First-principles data

PBEsol run on InAgAu2Pd in P3m1, #156 finished: formation enthalpy = -0.1 eV atom⁻¹
mBEEF run on PrSF in P4/nmm, #129 (remark: doubtful: it includes the strain energy of another functional's geometry) finished: formation enthalpy = -3.3 eV atom⁻¹
r²SCAN+SOC run on ZrTi2CuIn2 in I4/mmm finished: formation enthalpy = -0.2 eV atom⁻¹
PET-OMAD-S (machine-learned potential) run on MgSrNI in P63mc, #186 finished: formation enthalpy = -1.0 eV atom⁻¹